{"compound": "monoclinic C4 Hf8 N3", "space_group": "C2/m, No. 12", "method": "r²SCAN", "magnetic moment [μB/atom]": 0.00}
{"compound": "monoclinic Ga1 O3 Sc1", "space_group": "C2/m, No. 12", "method": "a fit to the RPA's screening (on r2SCAN's bands)", "inverse range of the screening [Å⁻¹]": 1.44}
{"compound": "Zr3TiZn4", "space_group": "P4/mmm", "system": "(214) surface", "method": "r²SCAN", "remark": "perhaps lowered by a distortion", "surface energy [J/m2]": 1.92}
{"compound": "orthorhombic Gd2TiO5", "system": "interstitial sodium atom", "method": "r²SCAN", "volume that one added Na atom takes up [Å³]": 8.1, "change of the cell's net moment with one Na atom added [μB]": 0.19}
{"compound": "RbScO2", "space_group": "R-3m", "method": "HSE", "calculated least direct gap [eV]": 5.33, "calculated band gap with spin-orbit coupling [eV]": 4.92}
{"compound": "zinc-blende CoO", "method": "r2SCAN+U", "shear modulus [GPa]": 37, "Young's modulus [GPa]": 102, "experiment": "CoO (cubic, Fm-3m): shear modulus = 70 GPa (293 K, polycrystal average from single-crystal data), Young's modulus = 186 GPa (293 K, polycrystal average from single-crystal data)"}
{"compound": "NiAs-type TiSe", "space_group": "P63/mmc", "method": "r²SCAN", "magnetic moment [μB/atom]": 0.00}
{"compound": "monoclinic Cd1 Cu2 S2 Si1 Te2", "space_group": "C2, No. 5", "method": "an optimally tuned hybrid (PBE-based)", "tuned share of exact exchange at short range [%]": 26.8, "spread of the Wannier function that it's tuned on [Å²]": 0.73}